First-principles data

BaMg3Cd12Te16 (110) [I-43m, cubic]
functional: DFT-r2SCAN
surface energy: 0.26 J m-2

NbW8 [R-3, rhombohedral]
functional: DFT-r2SCAN
mean atomic volume: 16.1 Å3/atom

Y3Ge5 [P-62c, hexagonal]
functional: DFT-r2SCAN
remark: with most of the surface rearranged
area-weighted mean surface energy from the Wulff construction: 0.892 J m-2
area fraction of the dominant facet family in the Wulff shape: 68 %
degree of flatness of the equilibrium particle shape: 1
Wulff shape elongation: 1.17
sphericity (Wulff construction): 0.93
formation energy of a 5 nm nanoparticle: -0.620 eV per atom

V4Cr5 [I4/mmm, tetragonal]
functional: DFT-r2SCAN
maximum local magnetic moment: 2.03 μB

1T-chromium ditelluride [P-3m1, trigonal]
functional: r2SCAN+rVV10
exfoliation energy normalised by in-plane area: 27.5 meV/Å²

Zr2Ru3Si4 [C2/c, monoclinic]
functional: DFT-r2SCAN
average energy of a set of vacancies: 1.25 eV

Rb3Br2Cl [I4/mmm, tetragonal]
functional: r2SCAN+rVV10
shear elastic modulus: 8 GPa
modulus of elasticity: 20 GPa

Mg2SnSiN4 [I-42m], (102) surface
functional: DFT-r2SCAN
E_vac − E_VBM: 5.09 eV

Ni7BeSi16 [Fm-3m, cubic]
functional: DFT-r2SCAN
mean atomic volume: 13.1 Å3/atom

Fe6AlSn [P4/mmm, tetragonal]
functional: DFT-r2SCAN
formation energy of the most stable exchange antisite pair: 0.01 eV

Mg14ZnAl [P-6m2], (20-21) surface
functional: DFT-r2SCAN
surface energy: 0.73 J m-2

Zn2GaAsN4 (230) [Pmn21, orthorhombic]
functional: DFT-r2SCAN
surface energy: 1.42 J m-2